Computed values

beta-Si3N4 (P63/m), C on Si's site next to P on Si's site, charge +1, Cs symmetry, atom: the defect's P, with 4 N as neighbours by r2SCAN => largest principal self-force constant with all other atoms frozen 62.8 eV/Å², middle eigenvalue of the on-site force-constant matrix with all other atoms held fixed 40.7 eV/Å², on-site force constant along the softest direction (all other atoms fixed) 37.6 eV/Å²
single aluminum atom on free-standing graphene with a V6 hexavacancy (one ring) by r2SCAN+rVV10 (remark: not checked against measurements; the atom falls into the opening, which then holds it; leaving the opening costs more) => energy barrier for passing through the monolayer from the landing site 0.00 eV
CH3C(CH2)CH3 adsorbed on Si-terminated Mo5Si3(110) by r2SCAN+rVV10//rev-vdW-DF2 (remark: the same calculation in rev-vdW-DF2 missed its lab check) => chemisorption or physisorption energy (negative if bound) -1.50 eV, formation energy ΔEf with respect to gaseous CH4 and H2 2.20 eV
near-interfacial oxygen vacancy in the HfO2/Si(001) system, interface 1: HfO2/top Si(001) face, depth into amorphous HfO2: 0.3 Å, site coordination: 1 Hf + 2 Si by TASK (remark: one site in one model; shallow levels aren't counted; the defect moves or rebonds away from this site; a nearby site is lower) => most stable charge state over the full Si bandgap 0.00 e
SiCl4/α-cristobalite SiO2(101) with 4.9 NH2 nm⁻², associative (non-dissociative) adsorption at 0.61 nm⁻² by r2SCAN+rVV10 (remark: the surface is metastable, as it has a lower form) => Bader net charge on the adsorbed molecule or its fragments -0.07 e, ΔE_vac on adsorption 1.38 eV
the aqueous reaction SiH(NH2)2(SiH3) + H2O → SiH(OH)(NH2)2 + SiH4, undissociated molecules at 1 mol/L in pure water, no explicit solvent by PBE0-D3(BJ)/SMD//B3LYP-D4 (remark: checked against only a few measurements) => free-energy change ΔG from reactants to products at 25 °C -104.9 kJ mol⁻¹
molybdenum thermal ALD on Mo(110), precursor MoO2Cl2, second reactant NH3, third reactant H2, doses: 10 Pa for 2 s then 100 Pa for 10 s then 100 Pa for 10 s, with 5 s purges by a mean-field microkinetic model on rev-vdW-DF2 (worse than guessing on published processes) (remark: this model missed its lab check; saturation is unsure, as dense layers rebuild the surface; no growth of Mo, with solid MoN favoured; that may be false, as this functional puts deposition too far uphill; not yet steady) => net Mo GPC at 100 °C 0.00 atoms/nm²
aqueous cleavage of the Si-B bond of SiH2(OH)-BH3⁻ (a cluster model of boron-doped silicon) by OH⁻, reactants plus 3 explicit H2O, etchant conc. 1 M, direct non-adduct route by ωB97M-V/C-PCM//B3LYP-D4 (remark: this method missed its lab check; continuum solvation is poor at so high a charge) => activation free energy at 25 °C (largest rise from the reactants or any earlier minimum) 164.3 kJ mol⁻¹, per-bond log10 TST rate (rate in s⁻¹) for 1 M etchant at T = 25 °C -16.0
W_6 cluster on the clean α-MoO3(010) surface, most stable structure that is 3D or stands on the surface by r2SCAN+rVV10 (remark: an atom lies within the surface) => shortest W-W distance in the cluster 2.40 angstrom, shortest distance to a surface O atom 1.84 angstrom, cluster net charge from Bader analysis 6.80 e, Hirshfeld-partitioned net spin moment on the supported cluster 0.2 Bohr magnetons, E_adh, frozen free-cluster reference (positive = bound) 21.28 eV
CCHCC/Ru(0001) by rev-vdW-DF2 (remark: this method missed its lab check) => formation energy ΔEf with respect to gaseous CH4 and H2 4.79 eV
amorphous In-Zn-O with In:Zn = 1:1, In atom (neighbours O at 2.07, 2.11, 2.13, 2.16 and 2.39 Å; H at 2.43 Å; nearest metal Zn at 2.99 Å; 2.43 Å from the defect) at interstitial H (charge 0; as H on metal; nearest metals Zn at 1.7 Å, In at 2.1 Å, In at 2.4 Å, In at 3.0 Å and In at 3.3 Å) by r2SCAN (remark: a learned potential made the glass; the structure isn't a minimum in HSE06; this method's Ga and In couplings were 30 to 70% too small in two measured radicals; the isotropic part lacks core polarization; this form is never the stable one in HSE06) => ¹¹⁵In isotropic hyperfine coupling constant -67.9 MHz, ¹¹⁵In hyperfine coupling tensor principal component (smallest in magnitude) -65.7 MHz, second-strongest principal hyperfine coupling to the indium-115 nucleus -67.1 MHz, ¹¹⁵In hyperfine interaction along the principal axis of strongest coupling -70.9 MHz
ZrHfO4 (Pc), substitutional tungsten on the hafnium site (WHf), μ_tot(q = 0) = 2 μB, μ_tot(q = -1) = 3 μB by r2SCAN => total mass-weighted distortion ΔQ (0/-1) 4.39 amu^½ Å, largest atom displacement on changing charge state, 0/-1 0.32 angstrom
reduced-density amorphous InGaZnO4 (ρ = 4.75 g cm⁻³), In atom (with a share of the trapped electrons; neighbours O at 2.10, 2.14 and 2.21 Å; nearest metal Zn at 2.63 Å; 4.96 Å from the defect) at interstitial H (charge -1; as a hydroxyl; nearest metals Zn at 2.4 Å, In at 2.7 Å, Ga at 3.0 Å, Zn at 3.4 Å and Zn at 4.0 Å) by r2SCAN (remark: not checked against measurements; a learned potential made the glass; metals trap two of the electrons, and in HSE06 such forms are almost never as stable as charge +1; includes a lasting rearrangement of the glass; without the cell's charged background, about 0.2 eV higher per unit of positive charge; with the core hole its sign may differ) => initial-state ΔBE(In 1s) vs. the In mean in the defect-free film -0.01 eV, defect-induced initial-state shift in the In 1s binding energy of the same atom 0.37 eV
CH3CH2CH2CH3 on Si-terminated C54-TiSi2(111) by RPBE//rev-vdW-DF2 (remark: the same calculation in rev-vdW-DF2 missed its lab check) => chemisorption or physisorption energy (negative if bound) 0.19 eV, formation energy ΔEf with respect to gaseous CH4 and H2 2.58 eV
W_Nb substitutional defect in amorphous Ni60Nb40, arithmetic mean over sites by PBEsol on r2SCAN geometries (remark: not checked against measurements; a learned potential made the glass; only 2 sites gave a value) => energy of substitution with W and Nb chemical potentials taken from the bulk elements 0.59 eV
antipolar orthorhombic (Pbca) Hf0.5Zr0.5O2 with Al on 18.8% of the cation sites and compensating vacancies on 4.69% of the O sites, stress-free, one quasi-random Hf13Zr13Al6O61 cell by r2SCAN+rVV10 => average Bader charge of Al 2.59 e, average Bader charge of Hf 2.71 e, average Bader charge of Zr 2.67 e, average Bader charge of O -1.40 e
WC (P-6m2), interstitial silver diffusion by optB86b-vdW on r2SCAN geometries (remark: not checked against measurements) => activation energy for migration within the (001) plane 1.74 eV, upper bound on the migration barrier for three-dimensional diffusion 3.92 eV, formation energy of the highest transition state for Ag migration, referenced to bulk Ag 15.07 eV, relative energy of the true interstitial configuration, referenced to the most stable configuration with the atom on a host site 0.25 eV, activation energy for migration as a true interstitial, with no stop on a host atom's site 4.04 eV
gaseous YOCl, name: chlorooxoyttrium by r2SCAN-D4//ωB97X-D3(BJ) (remark: not checked against measurements) => vertical ionization energy 9.07 eV, ionization energy (adiabatic) 8.75 eV, vertical electron affinity 1.27 eV, adiabatic EA 1.37 eV, VDE of the anion 1.41 eV
EtNH2 adsorbed on amorphous HfO2 with 6.7 OH per nm², associative (non-dissociative) adsorption at 0.84 nm⁻² by r2SCAN+rVV10 (remark: one small patch, and a learned potential made the glass) => shortest bond from adsorbate N to surface Hf 2.44 angstrom, largest-magnitude change in C-N bond length on adsorption (signed) 0.015 angstrom
gas-phase reaction Ir(thd)(CO)2 + H2 → IrH(CO)2 + Hthd, thd: 2,2,6,6-tetramethyl-3,5-heptanedionato by transition-state theory on ωB97M-V//PBE0-D3(BJ) (remark: not checked against measurements; the saddle lies below the separated products; oxidative addition wasn't searched) => log10(k_obs/s⁻¹) under pseudo-first-order conditions, 100 Pa co-reactant, 200 °C -9.9, log10(k_obs/s⁻¹) under pseudo-first-order conditions, 100 Pa co-reactant, 300 °C -7.4, log10(k_obs/s⁻¹) under pseudo-first-order conditions, 100 Pa co-reactant, 400 °C -5.6
otherwise clean GaAs(111)A-2×2, reaction H* + H* → H2(g) (recombinative desorption) at two bonded surface atoms (Ga-H and As-H), periodic surface cell, 1.66 nm² by ωB97M-V//r2SCAN+rVV10 (remark: r2SCAN+rVV10 missed its lab check on barriers; a higher saddle may lie on the way) => activation energy 1.58 eV, reverse barrier from the adsorbed products 1.72 eV
bare Ru(0001) versus methylated amorphous SiO2 (a model of SiOCH), with 2.8 Si-CH3 and 1.4 OH per nm², initial uptake of bis(ethylcyclopentadienyl)ruthenium after the inhibitor C6H6 (100 Pa; a layer with a one-molecule gap in each cell wherever it stays), precursor pressure of 10 Pa by transition-state theory on r2SCAN+rVV10 (no better than guessing on published processes) (remark: this method missed its lab check on sticking probabilities; first steps on ideal surfaces, not a film's selectivity; one patch of a glass that a learned potential made; the limits are for a further step that takes 1 s or no time; the slab may have a lower form; this approach missed its lab check on selectivity; uptake on Ru(0001) is rough; uptake on SiOCH may be too high) => log10 uptake-rate ratio, Ru(0001) over SiOCH, at 150 °C (lower bound) 15.0, upper bound on log10 of the uptake-rate ratio, Ru(0001) to SiOCH, at 150 °C 19.0
aqueous reaction C6H15FSi4 (SMILES F[Si]12C[SiH]3C[SiH](C[SiH](C3)C1)C2) + H2O → C6H17FOSi4 (SMILES C[SiH]1C[SiH]2C[SiH](C1)C[Si](O)(F)C2), 1 M in pure H2O, no dissociation, no explicit solvent waters by LC-ωPBE-D3(BJ)/SMD//B3LYP-D4 (remark: checked against only a few measurements) => free-energy change ΔG from reactants to products at 25 °C -49.6 kJ mol⁻¹
pseudomorphic W film on Ag(110) by rev-vdW-DF2 (remark: the same calculation in r2SCAN+rVV10 missed its lab check on wetting) => per-atom energy of deposited monolayer 1 relative to the unstrained bulk metal (negative if the film wets the substrate) 3.66 eV, energy change per atom on transferring metal from its unstrained bulk to monolayer 2 -0.48 eV, energy change per atom on transferring metal from its unstrained bulk to monolayer 3 0.04 eV, surface energy change Δγ at 1 ML, with the film metal referenced to its bulk 4.91 J m⁻², binding energy per atom of the first monolayer relative to free atoms (positive = bound) 5.07 eV, energy change per atom on swapping the first monolayer with the substrate's outermost layer -0.98 eV
SiHMe3 adsorbed on bare α-Al2O3(0001), associative (non-dissociative) adsorption at 0.73 nm⁻² by r2SCAN+rVV10 (remark: at best metastable, as a reacted form is lower in r2SCAN+rVV10) => Bader net charge on the adsorbed molecule or its fragments 0.01 e, ΔE_vac on adsorption -0.57 eV
gas-phase electron–GeH2I2 collision process yielding the GeHI2⁺ fragment ion, a neutral H atom and 2 free electrons by PBE0-D3(BJ)//ωB97X-D3(BJ) (remark: not checked against measurements) => reaction threshold energy from thermochemistry at 0 K 10.69 eV
bare Cu(111), Al atom (bonded to 2 C, and to 3 Cu of the surface) of intact adsorbed AlHMe2, coverage 1.14 per nm² by r2SCAN+rVV10 => d_Al-C 1.97 angstrom, length of the shortest bond from aluminum to surface copper 2.49 angstrom, longest Al–Cu(surf) bond length 2.66 angstrom, vertical distance above the highest heavy atom of the adsorbate-free surface 2.2 angstrom
CH3CNCH3* -> CH3NCCH2* + H* on RhSi(011) with the MnP structure, Si-terminated, in the b < a < c setting by optB88-vdW//rev-vdW-DF2 (remark: not checked against measurements) => reaction energy relative to isolated adsorbed species, without coadsorbate interactions 0.41 eV
second intermediate in the aqueous cleavage of the Si-O bond of Si(OH)3-OH by HF2⁻ with NH4⁺, 3 further explicit waters, etchant at 1 mol/L, its parts already together, associative path; at this point: adduct by B3LYP-D4/C-PCM => distance between the central Si and the leaving O 1.903 angstrom, d(Si–F) of the new bond 1.701 angstrom, ∠(new bond, bond to LG) 175 deg
orthorhombic HfO2(100) on amorphous SiO2, interstitial O (charge 0; 6.2 Å into the amorphous SiO2 from the interface; nearest its centre are O at 0.0 Å, Si at 1.6 Å and Si at 1.6 Å) in a stack by PBEsol on HSE06 geometries (remark: atoms' shifts narrowly missed their lab check; one small model of the interface) => defect-induced initial-state Si 2p binding-energy shift averaged over 2 atoms 1.6 Å from the defect center -0.06 eV, initial-state O 1s BE with the defect minus that without it, for one atom 2.4 Å from the defect center 0.99 eV, defect-induced O 1s BE shift without final-state effects (mean of 2 atoms 2.6 Å from the defect center, lower signed value of the 2 site types there) -0.07 eV, initial-state O 1s core-electron binding energy shift (ΔCEBE) induced by the defect on one atom lying 2.6 Å from its centre, the higher in value of 2 classes at that radius 0.17 eV, initial-state O 1s BE with the defect minus that without it, for one atom 2.7 Å from the defect center 0.13 eV, initial-state O 1s BE with the defect minus that without it, for one atom 2.8 Å from the defect center -0.04 eV
dication [Sn(OH)2(H2O)4]²⁺ in water, octahedrally coordinated, singlet spin state by B3LYP-D4/C-PCM with no outer waters => maximum harmonic vibrational wavenumber 3772 cm^-1
aqueous equilibrium [Ge(OH)5]⁻ + C6H6O2 ⇌ [Ge(C6H4O2)(OH)3]⁻ + 2 H2O, ligand, in any protonation state: catecholate by r2SCAN-D4/SMD//B3LYP-D4 with 12 explicit outer waters (remark: not checked against measurements, and ωB97M-V/SMD's mean absolute error on binding constants is 1.8 log units) => decadic logarithm of Keq at 25 °C 6.3